substitutional C on the O site plus added H near the a-SiO₂/a-InGaZnO₄ heterointerface (interface model 2) (a-SiO₂ side of interface 1, d = 1.7 Å) was studied in HSE06 hybrid DFT (remark: one site in one model; includes a wider rearrangement of the stack; an unsure charge correction; the passivant doesn't stay bonded at the defect; a nearby site is lower; a lower state of another sort isn't counted; not checked against measurements), where its energy to release H to an interstitial site 5.0 Å into amorphous SiO₂, Fermi level at the VBM of amorphous InGaZnO₄ equals -0.26 eV and its H dissociation energy to interstitial H 5.0 Å into a-SiO₂, EF at mid-gap of a-InGaZnO₄ equals -0.26 eV.